First-principles data

Within r2SCAN, LiPdH (P4/mmm) is found to have a Re(ε) at 633 nm of 4.1 and an imaginary dielectric function ε_2(633 nm) of 5.4.

VAg3S4 (Pmn2_1) was studied in r2SCAN, where its pressure coefficient of the band gap dE_g/dP equals -31.9 meV/GPa, its theoretical volume deformation potential of the band gap a_V equals 1.77 eV, its theoretical logarithmic volume derivative of the minimum direct bandgap equals 1.98 eV and its hydrostatic bulk modulus equals 55.4 GPa.